DFT results

Formula; Space group; Case; Theory; Height relative to the unrelaxed step edge [angstrom]; Δx from the unrelaxed step edge (+x towards the lower terrace) [angstrom]; Closest Mn-Cu contact [angstrom]
Cu; #225; solute Mn on the (111) surface, substitutional Mn in the topmost Cu layer at the base of a close-packed step (type B, triangular microfacet), Mn–Mn spacing 7.6 Å along the step, unreconstructed vicinal (332) with 11.7 Å terraces; GGA-PBEsol; -2.03; 0.80; 2.49